Simulation summary

[r2SCAN] amorphous InGaZnO4 (a-InGaZnO4), O atom (neighbours Ga at 1.92 Å (which has 5 O), Zn at 1.92 Å (3 O), Zn at 1.97 Å (4 O); 3.32 Å from the defect) at an O vacancy (charge 0; the missing O was bonded to 1 In, 1 Ga and 2 Zn; nearest metals Ga at 1.8 Å, In at 2.3 Å, Zn at 2.5 Å, Zn at 2.5 Å and Zn at 3.2 Å) (remark: such values missed their lab check; a learned potential made the glass): ¹⁷O quadrupole coupling constant (C_Q) = 2.87 MHz, EFG tensor asymmetry = 0.76